First-principles data

AgNiPd2O6 (C2/m), at 300 K by r2SCAN+U => median speed of the phonons responsible for heat conduction along the easiest heat-flow direction 2.7 km s⁻¹, median phonon lifetime (heat-carrying modes, κ_max direction) 3.5 ps